Computed values

[SOGGA] indium bismuth sulfide InBiS3 (Pnma): formation energy = -0.49 eV atom⁻¹
[PBEsol] Ba-Ca-Au-Ag compound BaCaAuAg (Amm2): formation energy = -0.47 eV atom⁻¹